Computed values

The reaction Ta-N-H* + Si2Cl6 → Ta-N-Si(SiCl3)Cl2* + HCl (next cycle's ligand exchange; following N-H* + TaCl5 → N-TaCl4* + HCl and then N-TaCl4* + NH3 → N-TaCl3(NH2)* + HCl and then N-TaCl3(NH2)* + NH3 → N-TaCl2(NH2)2* + HCl and then N-TaCl2(NH2)2* + NH3 → N-TaCl(NH2)3* + HCl and then N-TaCl(NH2)3* + NH3 → N-Ta(NH2)4* + HCl; the grafted Ta is bonded to one NH of the surface; SiCl3 = trichlorosilyl) on β-Si3N4(0001) slab with 6.0 NH2 and 6.0 NH surface sites per nm² (1.50 nm² surface cell) was studied in rev-vdW-DF2//r2SCAN+rVV10 (remark: r2SCAN+rVV10 missed its lab check on barriers; a higher saddle may lie on the way; other bonds change too), where its E(TS) − E(adsorbed products) equals 1.01 eV and its overall barrier Eb (biggest climb from any state to a downstream state, up to and including desorption) equals 1.11 eV.
The etch step (*N)(*O)2Si(NH2) + HCl(g) → (*N)(*O)2SiCl + NH3(g) (HCl replacing NH2) on a-Si2N2O (1.7 NH2 nm⁻², 3.4 OH nm⁻², 3.4 NH nm⁻²) (at the silicon atom that originally has 1.63 and 1.64 Å Si-O bonds and 1.71 and 1.72 Å Si-N bonds, losing the 1.71 Å bond, 1.18 nm² per cell) was studied in HSE06-D3(BJ)//r2SCAN+rVV10 (remark: r2SCAN+rVV10 missed its lab check on barriers; a higher saddle may lie on the way; its edge-sharing tetrahedra may be unusually reactive; one patch of a glass that a learned potential made; one site of one small amorphous model; the saddle covers only a later part of the step; the saddle covers only part of the step; the surface is metastable, as it has a lower form), where its E(TS) − E(adsorbed products) equals 0.87 eV.
Within HSE06-D3(BJ)//r2SCAN+rVV10 with a ωB97M-V cluster correction, the etch step (*NH)2(*O)SiF + HF(g) + HF(g) → (*NH)2SiF2 + *OH + HF(g) (HF breaking the Si-O back bond, with a second HF as the proton's relay; NH in place of two of the site's O neighbours) on α-cristobalite SiO2(101) at a single-silanol coverage of 4.9 groups/nm² (1.63 nm² supercell) (remark: r2SCAN+rVV10 missed its lab check on barriers; a higher saddle may lie on the way; the saddle covers only a later part of the step; the saddle covers only part of the step) is found to have an E(TS) − E(adsorbed products) of 1.25 eV.
Within rev-vdW-DF2//r2SCAN+rVV10, the reaction O-Hf(NMe2)3* + H2O → O-Hf(NMe2)2(OH)* + HNMe2 (co-reactant's ligand exchange; following O-H* + Hf(NMe2)4 → O-Hf(NMe2)3* + HNMe2; the grafted Hf is bonded to one O and one OH of the surface) on OH-terminated amorphous InGaZnO4 (6.9 OH/nm²) (surface cell area 1.16 nm²) (remark: r2SCAN+rVV10 missed its lab check on barriers; a barrierless path may exist; a higher saddle may lie on the way; one patch of a glass that a learned potential made; other bonds change too; the saddle covers only a later part of the step; the saddle covers only part of the step) is found to have a reverse activation barrier measured from the adsorbed final state of 0.55 eV.
a Si dangling bond with back-bonds to two Si and one Ge near the interface between SiO2 and Si0.75Ge0.25(110) pseudomorphic to Si (0.8 Å into the Si0.75Ge0.25 from interface 2, total charge +1, reaction: Si-H + H in a bond of the channel → bare Si + H2) was studied in HSE06 hybrid DFT (remark: one path at one site in one model; an end point may not be fully relaxed; more than one step, with one saddle converged; the path dips below its end; this method missed its lab check), where its reverse barrier equals 0.50 eV.
The etch step *HfCl + HCl(g) → *HfCl-Cl + H (on 1 O), where Cl is shared with Hf (HCl splitting its H-Cl bond; once the site has reacted with 1 HCl) on uncovered monoclinic HfO2 (-111) (surface unit cell of 1.31 nm²) was studied in r2SCAN+rVV10 (remark: not checked against measurements; a higher saddle may lie on the way; a lower path may exist; other bonds change too; the product isn't quite the equation's; the saddle covers only a later part of the step; the saddle covers only part of the step), where its reverse barrier equals 0.29 eV.
Within RPBE//r2SCAN+rVV10, the etch step Cl(g) → Cl (on the site's own Ge), with none of the surface's bonds parted, though Ge-Ge is stretched to 3.0 Å (the first reaction of Cl• near the Ge-Si dimer bond of (*Ge)2(*SiCl)GeCl) on Si0.5Ge0.5(100)-2×1 capped with one Cl per dimer atom (initial-state d(Ge–Cl) = 2.16 Å, d(Ge–Ge) = 2.44, 2.45 Å, d(Ge–Si) = 2.47 Å, 1.22 nm² surface cell) (remark: r2SCAN+rVV10 missed its lab check on barriers; a structure isn't fully relaxed; another bond may react more easily; its electronic state is in doubt; one random arrangement of the alloy; semilocal DFT tends to lower or remove radicals' barriers; the etchant has already bound at the start; the saddle covers only part of the step; the saddle may be that of another motion) is found to have a reverse barrier of 0.08 eV.
The etch step Cl2(g) → Cl (on 1 O and 1 Ti) + Cl (on 1 Ti), with the surface's Ti-O parted (Cl2 breaking its Cl-Cl bond) on pristine (001) facet of anatase TiO2 (surface unit cell of 1.28 nm²) was studied in HSE06-D3(BJ)//r2SCAN+rVV10 (remark: not checked against measurements; a higher saddle may lie on the way; a lower path may exist; the saddle covers only a later part of the step; the saddle covers only part of the step; the surface is metastable, as it has a lower form), where its reverse barrier equals 0.48 eV.